formula	symmetry	system	method	remark	result
W3Mo2N5	Cm	neutral Mo vacancy (site 1 of 2), 30-atom cell	r²SCAN	-	density of states within about 0.4 eV of the Fermi energy 0.435 states/eV per atom
ScV2N2Br	P-6m2, hexagonal	P incorporated on the Br sublattice, 1 in every 4 substituted	r²SCAN	-	density of states within about 0.4 eV of the Fermi energy 0.657 states/eV per atom; electron spin polarization in an energy window around E_F 28.64 %; net magnetic moment of the simulation cell (spin only) 9.349 μB; largest single-site spin moment (m_max) 1.310 μB
Si5Ge3Sn2	R3m	Sb substituting for Sn (next to 4 Si), 16.7% Sb	r²SCAN	-	density of states within about 0.4 eV of the Fermi energy 0.200 states/eV per atom
β′-AgZn	Pm-3m	-	GGA-PBE	doubtful	density of states within about 0.4 eV of the Fermi energy 0.243 states/eV per atom
Ti3CN2	P-3m1, trigonal	neutral C on the N site, 24-site supercell	AM05	-	density of states within about 0.4 eV of the Fermi energy 0.338 states/eV per atom
rocksalt NbC	Fm-3m, cubic	Cl incorporated on the C sublattice, x_Cl = 12.5%	LAK	-	density of states within about 0.4 eV of the Fermi energy 0.465 states/eV per atom
Zr2InN3	Immm, orthorhombic	-	rSCAN	-	density of states within about 0.4 eV of the Fermi energy 0.317 states/eV per atom
Au6SnGe	Pmm2, orthorhombic	Pb incorporated on the Sn sublattice, 1 in every 4 substituted	GGA-PBEsol	-	density of states within about 0.4 eV of the Fermi energy 0.288 states/eV per atom
Y2Al5In	I4/mmm, tetragonal	-	r²SCAN	-	density of states within about 0.4 eV of the Fermi energy 0.309 states/eV per atom; VRH shear modulus G 66.24 GPa; E_Hill 154.6 GPa; energy of mixing ΔE_mix (reference states: YAl3 and YIn3, both in space group Pm-3m) 30.97 meV atom⁻¹; polycrystalline Poisson's ratio ν (Hill average) 0.167; longitudinal wave speed c_L in a polycrystal 6.114 km/s
RuWO5	Pm	-	r²SCAN	-	density of states within about 0.4 eV of the Fermi energy 0.259 states/eV per atom
Au2In3Sn	R-3m	-	GGA-PBEsol	-	density of states within about 0.4 eV of the Fermi energy 0.330 states/eV per atom
Ti3VWSi3	P6322, hexagonal	-	optB88-vdW	doubtful: the average over energy may be far from the value at the Fermi level itself, and can even change the other way	density of states within about 0.4 eV of the Fermi energy 0.711 states/eV per atom